First-principles data

r2SCAN predicts that an O vacancy (charge +1; the missing O was bonded to 1 In, 1 Ga and 2 Zn; nearest metals Ga at 1.6 Å, Zn at 1.8 Å, In at 2.6 Å, Zn at 2.8 Å and Ga at 3.4 Å) in amorphous oxide with a metal composition of In:Ga:Zn = 1:3:2 (remark: not checked against measurements; a learned potential made the glass; this form is never the stable one in HSE06) has an overall ESR hyperfine broadening from In, Ga and H nuclei (standard deviation σ) of 83.4 mT, a standard deviation of the full EPR spectrum due to In, Ga and H hyperfine splittings excluding the largest-contributing nucleus of 4.9 mT and a normalized participation ratio of the spin density (~170-atom cell) of 0.036. r2SCAN predicts that an O vacancy (charge +1; the missing O was bonded to 1 In and 3 Ga; nearest metals Ga at 1.9 Å, Ga at 2.2 Å, Ga at 2.3 Å, In at 2.5 Å and Ga at 3.4 Å) in non-crystalline In-Ga oxide of metal composition In:Ga = 1:5 (remark: not checked against measurements; a learned potential made the glass; this form is never the stable one in HSE06) has an overall ESR hyperfine broadening from In, Ga and H nuclei (standard deviation σ) of 90.4 mT, a standard deviation of the full EPR spectrum due to In, Ga and H hyperfine splittings excluding the largest-contributing nucleus of 21.6 mT and a normalized participation ratio of the spin density (~180-atom cell) of 0.040. r2SCAN gives an O vacancy (charge +1; the missing O was bonded to 1 In, 1 Ga and 2 Zn; nearest metals Ga at 1.6 Å, Zn at 2.1 Å, In at 2.3 Å, Zn at 2.7 Å and Ga at 3.4 Å) in a-InGaZnO₄ (cooling rate 270 K/ps) (remark: not checked against measurements; a learned potential made the glass; the structure isn't a minimum in HSE06; this form is never the stable one in HSE06) an overall ESR hyperfine broadening from In, Ga and H nuclei (standard deviation σ) of 66.9 mT, a standard deviation of the full EPR spectrum due to In, Ga and H hyperfine splittings excluding the largest-contributing nucleus of 4.3 mT and a normalized participation ratio of the spin density (~170-atom cell) of 0.043. LAK on r²SCAN geometries predicts that an O vacancy holding one H (charge 0; as H on metal; the missing O was bonded to 3 In and 1 Zn; nearest metals Ga at 1.7 Å, In at 1.8 Å, In at 2.3 Å, Zn at 2.9 Å and In at 3.6 Å) in amorphous oxide with a metal composition of In:Ga:Zn = 2:1:1 (remark: not checked against measurements; a learned potential made the glass; this form is never the stable one in HSE06) has an overall ESR hyperfine broadening from In, Ga and H nuclei (standard deviation σ) of 111.4 mT, a standard deviation of the full EPR spectrum due to In, Ga and H hyperfine splittings excluding the largest-contributing nucleus of 50.0 mT and a normalized participation ratio of the spin density (~170-atom cell) of 0.039. LAK on r²SCAN geometries predicts that an O vacancy holding two H (charge +1; as two H on metals; the missing O was bonded to 3 In and 1 Zn; nearest metals In at 2.0 Å, Zn at 2.1 Å, In at 2.3 Å, In at 2.5 Å and Zn at 3.6 Å) in amorphous oxide with a metal composition of In:Ga:Zn = 2:1:2 (remark: not checked against measurements; a learned potential made the glass; the structure isn't a minimum in HSE06; this form is never the stable one in HSE06) has an overall ESR hyperfine broadening from In, Ga and H nuclei (standard deviation σ) of 26.9 mT, a standard deviation of the full EPR spectrum due to In, Ga and H hyperfine splittings excluding the largest-contributing nucleus of 17.6 mT and a normalized participation ratio of the spin density (~160-atom cell) of 0.054. LAK on r²SCAN geometries predicts that an O vacancy (charge +1; the missing O was bonded to 2 Ga and 1 Zn; nearest metals Ga at 1.8 Å, Zn at 2.2 Å, Ga at 2.9 Å, Zn at 2.9 Å and Ga at 3.2 Å) in amorphous Ga-Zn oxide (Ga:Zn = 1:1) (remark: not checked against measurements; a learned potential made the glass; this form is never the stable one in HSE06) has an overall ESR hyperfine broadening from In, Ga and H nuclei (standard deviation σ) of 109.9 mT, a standard deviation of the full EPR spectrum due to In, Ga and H hyperfine splittings excluding the largest-contributing nucleus of 2.0 mT and a normalized participation ratio of the spin density (~160-atom cell) of 0.030. r2SCAN predicts that an O vacancy (charge +1; the missing O was bonded to 3 Ga; nearest metals Ga at 1.8 Å, Ga at 1.9 Å, Ga at 2.2 Å, Ga at 3.4 Å and Ga at 3.5 Å) in Ga₂O₃ in the amorphous phase (remark: not checked against measurements; a learned potential made the glass; this form is never the stable one in HSE06) has an overall ESR hyperfine broadening from In, Ga and H nuclei (standard deviation σ) of 100.5 mT, a standard deviation of the full EPR spectrum due to In, Ga and H hyperfine splittings excluding the largest-contributing nucleus of 8.2 mT and a normalized participation ratio of the spin density (~180-atom cell) of 0.028. r2SCAN gives an O vacancy (charge +1; the missing O was bonded to 3 Ga; nearest metals Ga at 1.6 Å, Ga at 1.8 Å, Ga at 1.9 Å, Ga at 3.3 Å and Zn at 3.5 Å) in non-crystalline Ga-Zn oxide of metal composition Ga:Zn = 2:1 (remark: not checked against measurements; a learned potential made the glass; it may ionize in a larger cell; this form is never the stable one in HSE06) an overall ESR hyperfine broadening from In, Ga and H nuclei (standard deviation σ) of 59.7 mT, a standard deviation of the full EPR spectrum due to In, Ga and H hyperfine splittings excluding the largest-contributing nucleus of 23.8 mT and a normalized participation ratio of the spin density (~170-atom cell) of 0.062. HSE06 on r²SCAN geometries predicts that interstitial H (charge 0; as H on metal; nearest metals Zn at 1.7 Å, Zn at 1.9 Å, In at 2.7 Å, Ga at 3.1 Å and In at 3.3 Å) in amorphous oxide with a metal composition of In:Ga:Zn = 3:1:2 (remark: not checked against measurements; a learned potential made the glass; the structure isn't a minimum in HSE06; this form is never the stable one in HSE06) has an overall ESR hyperfine broadening from In, Ga and H nuclei (standard deviation σ) of 17.3 mT, a standard deviation of the full EPR spectrum due to In, Ga and H hyperfine splittings excluding the largest-contributing nucleus of 6.4 mT and a normalized participation ratio of the spin density (~170-atom cell) of 0.033. HSE06 on r²SCAN geometries predicts that interstitial H (charge 0; as H on metal; nearest metals Zn at 1.8 Å, Ga at 2.8 Å, Zn at 2.9 Å, Zn at 3.0 Å and Zn at 3.2 Å) in amorphous oxide with a metal composition of In:Ga:Zn = 1:3:6 (remark: not checked against measurements; a learned potential made the glass; the structure isn't a minimum in HSE06; this form is never the stable one in HSE06) has an overall ESR hyperfine broadening from In, Ga and H nuclei (standard deviation σ) of 21.5 mT, a standard deviation of the full EPR spectrum due to In, Ga and H hyperfine splittings excluding the largest-contributing nucleus of 1.0 mT and a normalized participation ratio of the spin density (~150-atom cell) of 0.024. HSE06 on r²SCAN geometries predicts that interstitial H (charge 0; as H on metal; nearest metals Zn at 1.7 Å, In at 2.4 Å, Zn at 3.0 Å, In at 3.2 Å and Zn at 3.2 Å) in amorphous oxide with a metal composition of In:Ga:Zn = 4:2:3 (remark: not checked against measurements; a learned potential made the glass; the structure isn't a minimum in HSE06; this form is never the stable one in HSE06) has an overall ESR hyperfine broadening from In, Ga and H nuclei (standard deviation σ) of 21.8 mT, a standard deviation of the full EPR spectrum due to In, Ga and H hyperfine splittings excluding the largest-contributing nucleus of 14.0 mT and a normalized participation ratio of the spin density (~170-atom cell) of 0.032. HSE06 on r²SCAN geometries gives an O vacancy holding one H (charge 0; as H on metal; the missing O was bonded to 3 In and 1 Zn; nearest metals Zn at 1.6 Å, In at 2.1 Å, In at 2.2 Å, In at 3.6 Å and In at 3.6 Å) in amorphous oxide with a metal composition of In:Ga:Zn = 4:1:1 (remark: not checked against measurements; a learned potential made the glass; this form is never the stable one in HSE06) an overall ESR hyperfine broadening from In, Ga and H nuclei (standard deviation σ) of 502.1 mT, a standard deviation of the full EPR spectrum due to In, Ga and H hyperfine splittings excluding the largest-contributing nucleus of 54.2 mT and a normalized participation ratio of the spin density (~170-atom cell) of 0.035. HSE06 on r²SCAN geometries predicts that an O vacancy holding one H (charge 0; as H on metal; the missing O was bonded to 1 Ga and 2 Zn; nearest metals Ga at 1.6 Å, Zn at 2.1 Å, Zn at 2.9 Å, Zn at 3.1 Å and Zn at 3.5 Å) in amorphous Ga-Zn oxide (Ga:Zn = 1:5) (remark: not checked against measurements; a learned potential made the glass; this form is never the stable one in HSE06) has an overall ESR hyperfine broadening from In, Ga and H nuclei (standard deviation σ) of 0.8 mT, a standard deviation of the full EPR spectrum due to In, Ga and H hyperfine splittings excluding the largest-contributing nucleus of 0.6 mT and a normalized participation ratio of the spin density (~150-atom cell) of 0.044. LAK on r²SCAN geometries gives an O vacancy holding one H (charge 0; as H on metal; the missing O was bonded to 2 In and 1 Ga; nearest metals Zn at 1.7 Å, Ga at 1.9 Å, In at 2.4 Å, In at 2.5 Å and In at 3.8 Å) in amorphous oxide with a metal composition of In:Ga:Zn = 1:2:1 (remark: not checked against measurements; a learned potential made the glass; it may ionize in a larger cell; this form is never the stable one in HSE06) an overall ESR hyperfine broadening from In, Ga and H nuclei (standard deviation σ) of 223.2 mT, a standard deviation of the full EPR spectrum due to In, Ga and H hyperfine splittings excluding the largest-contributing nucleus of 110.3 mT and a normalized participation ratio of the spin density (~170-atom cell) of 0.038. LAK on r²SCAN geometries gives an O vacancy (charge +1; the missing O was bonded to 3 Ga; nearest metals Ga at 1.8 Å, Ga at 2.0 Å, Ga at 2.3 Å, Ga at 3.2 Å and Ga at 3.7 Å) in non-crystalline Ga-Zn oxide of metal composition Ga:Zn = 5:1 (remark: not checked against measurements; a learned potential made the glass; this form is never the stable one in HSE06) an overall ESR hyperfine broadening from In, Ga and H nuclei (standard deviation σ) of 97.5 mT, a standard deviation of the full EPR spectrum due to In, Ga and H hyperfine splittings excluding the largest-contributing nucleus of 10.0 mT and a normalized participation ratio of the spin density (~170-atom cell) of 0.033. r2SCAN predicts that an O vacancy (charge +1; the missing O was bonded to 4 Zn; nearest metals Zn at 1.8 Å, Zn at 2.2 Å, Zn at 2.2 Å, Zn at 2.5 Å and Zn at 3.3 Å) in non-crystalline Ga-Zn oxide of metal composition Ga:Zn = 1:2 (remark: not checked against measurements; a learned potential made the glass; it may ionize in a larger cell; this form is never the stable one in HSE06) has an overall ESR hyperfine broadening from In, Ga and H nuclei (standard deviation σ) of 5.3 mT, a standard deviation of the full EPR spectrum due to In, Ga and H hyperfine splittings excluding the largest-contributing nucleus of 3.4 mT and a normalized participation ratio of the spin density (~160-atom cell) of 0.109. LAK on r²SCAN geometries predicts that an O vacancy (charge +1) in amorphous oxide with a metal composition of In:Ga:Zn = 1:1:4 (remark: not checked against measurements; a learned potential made the glass; such forms are almost never the stable ones; some sites may ionize in a larger cell) has a square root of the second central moment of the full In, Ga and H EPR hyperfine pattern (mean over 21 sites) of 74.0 mT, a minimum standard deviation of the full EPR spectrum due to In, Ga and H hyperfine coupling among 21 sites of 2.6 mT, a second-moment width √M2 of the whole EPR spectrum from In, Ga and H hyperfine couplings (highest of 21 sites) of 412.3 mT and a 1σ dispersion across 21 sites of the root-mean-square width of the complete electron paramagnetic resonance spectrum from In, Ga and H hyperfine couplings of 95.6 mT. LAK on r²SCAN geometries gives an O vacancy (charge +1; the missing O was bonded to 1 In and 3 Zn; nearest metals Zn at 1.8 Å, Zn at 2.0 Å, Zn at 2.4 Å, In at 2.6 Å and Zn at 3.1 Å) in non-crystalline In-Zn oxide of metal composition In:Zn = 1:3 (remark: not checked against measurements; a learned potential made the glass; it may ionize in a larger cell; this form is never the stable one in HSE06) an overall ESR hyperfine broadening from In, Ga and H nuclei (standard deviation σ) of 13.2 mT, a standard deviation of the full EPR spectrum due to In, Ga and H hyperfine splittings excluding the largest-contributing nucleus of 11.4 mT and a normalized participation ratio of the spin density (~150-atom cell) of 0.099. r2SCAN gives interstitial H (charge 0; as H on metal; nearest metals Zn at 1.7 Å, Ga at 2.0 Å, Zn at 2.3 Å, Ga at 2.5 Å and Ga at 3.4 Å) in amorphous In-Ga-Zn oxide (In:Ga:Zn = 1:1:2) (remark: not checked against measurements; a learned potential made the glass; the structure isn't a minimum in HSE06; this form is never the stable one in HSE06) an overall ESR hyperfine broadening from In, Ga and H nuclei (standard deviation σ) of 15.2 mT, a standard deviation of the full EPR spectrum due to In, Ga and H hyperfine splittings excluding the largest-contributing nucleus of 6.6 mT and a normalized participation ratio of the spin density (~160-atom cell) of 0.040. HSE06 on r²SCAN geometries gives an O vacancy (charge +1; the missing O was bonded to 1 In and 2 Ga; nearest metals Ga at 1.5 Å, Ga at 2.1 Å, In at 2.2 Å, Ga at 3.4 Å and Ga at 3.4 Å) in non-crystalline In-Ga oxide of metal composition In:Ga = 1:2 (remark: not checked against measurements; a learned potential made the glass; this form is never the stable one in HSE06) an overall ESR hyperfine broadening from In, Ga and H nuclei (standard deviation σ) of 186.5 mT, a standard deviation of the full EPR spectrum due to In, Ga and H hyperfine splittings excluding the largest-contributing nucleus of 32.2 mT and a normalized participation ratio of the spin density (~180-atom cell) of 0.041.